GaCo (R$\bar{3}$m) | PBEsol | density of states N(E) averaged over approximately E$_F$ ± 0.4 eV: 0.620 states/eV per atom | Hill-averaged shear modulus G$_H$: 75.85 GPa | Young's modulus (Voigt–Reuss–Hill average): 202.3 GPa | elastic constant C$_{11}$: 250.6 GPa | elastic constant C$_{12}$: 178.2 GPa | elastic constant C$_{44}$: 123.8 GPa
ScLu$_3$B$_8$ (P6/mmm), +2% biaxial strain in the (11-20) plane, other dimensions held | OFR2 | density of states N(E) averaged over approximately E$_F$ ± 0.4 eV: 0.288 states/eV per atom | E$_{strained}$ − E$_{unstrained}$: 12.11 meV atom⁻¹ | average in-plane normal stress (+ tensile, − compressive): 8.753 GPa
Al$_2$ZrSr$_2$BaO$_9$ (P$\bar{3}$m1), +1% biaxial strain in the (0001) plane, other dimensions held | HSE06 | density of states N(E) averaged over approximately E$_F$ ± 0.4 eV: 0.457 states/eV per atom | E$_{strained}$ − E$_{unstrained}$: 2.920 meV atom⁻¹ | average in-plane normal stress (+ tensile, − compressive): 3.647 GPa
Sc$_6$P$_3$TeSe$_2$ (C2/m) | r2SCAN+D3(BJ)-ATM+SOC | density of states N(E) averaged over approximately E$_F$ ± 0.4 eV: 0.396 states/eV per atom
InGe$_2$ (C2/m) | r2SCAN | density of states N(E) averaged over approximately E$_F$ ± 0.4 eV: 0.448 states/eV per atom
ThCr2Si2-type Ir$_2$GdSi$_2$, +1% biaxial strain in the (001) plane | MGGAC | density of states N(E) averaged over approximately E$_F$ ± 0.4 eV: 0.294 states/eV per atom | largest single-site spin moment (m$_{max}$): 6.888 μ_B
PdPt5Ge3 (Amm2) | HISS | density of states N(E) averaged over approximately E$_F$ ± 0.4 eV: 0.157 states/eV per atom
Ti$_5$AgPt$_4$ (Pmmm) | revTPSS | density of states N(E) averaged over approximately E$_F$ ± 0.4 eV: 1.032 states/eV per atom
Y6AlGaN2 (Fm-3m) | LDA | density of states N(E) averaged over approximately E$_F$ ± 0.4 eV: 0.362 states/eV per atom
Al$_6$Co$_4$NbTa (I4/mmm) | r2SCAN+rVV10 | density of states N(E) averaged over approximately E$_F$ ± 0.4 eV: 0.481 states/eV per atom
Ir$_2$SrBaGe$_6$ (Amm2) | PBEsol | density of states N(E) averaged over approximately E$_F$ ± 0.4 eV: 0.382 states/eV per atom | Hill-averaged shear modulus G$_H$: 47.81 GPa | Young's modulus (Voigt–Reuss–Hill average): 122.7 GPa | frequency of the highest optical mode at Γ in the computed cell: 247.5 cm-1 | mixing energy relative to BaIrGe$_3$ and SrIrGe$_3$ in the I4mm structure: 1.312 meV atom⁻¹ | Poisson's ratio from the Hill-averaged bulk and shear moduli: 0.283
RhYSi (P4/nmm) | PBEsol | density of states N(E) averaged over approximately E$_F$ ± 0.4 eV: 0.652 states/eV per atom
AlPt$_4$Ge$_3$ (Pm) | HSE06 | density of states N(E) averaged over approximately E$_F$ ± 0.4 eV: 0.181 states/eV per atom | frequency of the highest optical mode at Γ in the computed cell: 358.3 cm-1
Pd$_4$PtNiMg$_6$ (I4/mmm) | r2SCAN+rVV10 | density of states N(E) averaged over approximately E$_F$ ± 0.4 eV: 0.291 states/eV per atom | mixing energy relative to Mg$_3$PtPd$_2$ and Mg$_3$NiPd$_2$ in the P4/mmm structure: -8.557 meV atom⁻¹
Al$_4$PdCu$_3$Zr$_4$ (P2/m) | PBEsol | density of states N(E) averaged over approximately E$_F$ ± 0.4 eV: 0.870 states/eV per atom | spin polarization around the Fermi energy: 1.70 % | Hill-averaged shear modulus G$_H$: 73.12 GPa | Young's modulus (Voigt–Reuss–Hill average): 185.6 GPa | frequency of the highest optical mode at Γ in the computed cell: 432.3 cm-1 | largest single-site spin moment (m$_{max}$): 0.451 μ_B
Zn$_4$Ag$_2$Au$_4$SrBa (C2/m), at 3 GPa | vdW-DF-cx | density of states N(E) averaged over approximately E$_F$ ± 0.4 eV: 0.358 states/eV per atom
Pb$_2$SnBa$_6$Ge$_3$ (C2) | r2SCAN | density of states N(E) averaged over approximately E$_F$ ± 0.4 eV: 0.397 states/eV per atom | frequency of the highest optical mode at Γ in the computed cell: 154.5 cm-1 | mixing energy relative to Ba$_2$SnGe and Ba$_2$PbGe in the Amm2 structure: -0.034 meV atom⁻¹
Sn$_4$Ge$_3$Pb$_3$ (R3m) | HSE06 | density of states N(E) averaged over approximately E$_F$ ± 0.4 eV: 0.110 states/eV per atom
Nb$_2$Ta (Fd$\bar{3}$m) | HSE06 | density of states N(E) averaged over approximately E$_F$ ± 0.4 eV: 0.710 states/eV per atom | Hill-averaged shear modulus G$_H$: 58.15 GPa | Young's modulus (Voigt–Reuss–Hill average): 158.9 GPa | elastic constant C$_{11}$: 295.2 GPa | elastic constant C$_{12}$: 148.6 GPa | elastic constant C$_{44}$: 49.78 GPa
PbSnGe$_2$Te$_6$ (P312) | vdW-DF3-opt2 | density of states N(E) averaged over approximately E$_F$ ± 0.4 eV: 0.411 states/eV per atom
Ca4Cu4SbAs3 (I4mm), at 20 GPa | r2SCAN | density of states N(E) averaged over approximately E$_F$ ± 0.4 eV: 0.106 states/eV per atom
Mg2AgZn2Hg (C2/m) | BEEF-vdW | density of states N(E) averaged over approximately E$_F$ ± 0.4 eV: 0.306 states/eV per atom
Ta$_2$C (P$\bar{3}$1m) | LAK | density of states N(E) averaged over approximately E$_F$ ± 0.4 eV: 0.333 states/eV per atom
SnAu$_3$Ag (Cm) | r2SCAN-L | density of states N(E) averaged over approximately E$_F$ ± 0.4 eV: 0.306 states/eV per atom